According to RPBE, diffusion of the pair of substitutional Ru and a vacancy on Al sites along the Σ5 (210)[001] symmetric tilt grain boundary in L12 Al3Sc (remark: not checked against measurements) has a segregation energy from the same defect in bulk Al3Sc (negative if bound) of -1.77 eV.